Calculated properties

Compound, Space group, Functional, Result
K3Mg3H2F7, "P4/mmm, No. 123", r2SCAN meta-GGA, hole self-trapping energy 0.67 eV; separation between the STH level and the top of the valence band 3.20 eV
BaIrIn6, "P4/mmm, No. 123", r2SCAN meta-GGA, enthalpy of formation -0.41 eV per atom
HoWO4Cl, "P4/nmm, No. 129", r2SCAN meta-GGA, shear modulus of elasticity 15 GPa; modulus of elasticity in tension 41 GPa
K2Ba2MgHf2O5F6, "P4/nmm, No. 129", r2SCAN+rVV10, volume 14.5 Å³ per atom